Calculated properties

Calculations on FeGaGe [Fddd] with r²SCAN yield a normalized volume derivative of the magnetic moment, (V/M)(dM/dV) of 2.54 and a K of 103 GPa.

With r²SCAN, we obtain for Ti4FeRu [Amm2] a normalized volume derivative of the magnetic moment, (V/M)(dM/dV) of 5.65 and a K of 146 GPa.